Simulation summary

1. tetragonal ordered MgTe0.2Se0.4S0.4 (space group I-4m2): the study of doping limits (r²SCAN+rVV10, against HSE06's band edges) E_pin(p-type) − E_VBM 0.07 eV, upper limit of the Fermi level under n-type doping, measured down from the CBM -0.66 eV, higher of the two doping limits, each measured into the gap from its band edge 0.07 eV
2. trigonal YMg3N3 (space group P-31m): DFT (r2SCAN) density ρ 3.60 g/cm3, energy above the convex hull of competing phases 247 meV per atom, cohesive energy 4.35 eV/atom
3. hexagonal Zr5Sn4 (space group P63/mcm): DFT (r2SCAN) ΔEf -0.65 eV/atom
4. Ta4SeS (space group P4/nmm): DFT-LDA ΔEf -0.58 eV/atom